DFT results

[the Bethe-Salpeter equation for an X-ray absorption spectrum (on r2SCAN's bands)] hexagonal Li4(O2)F2 [P63/mmc, hexagonal]: BSE absorption cross-section at the first O K-edge peak = 5.71 Mb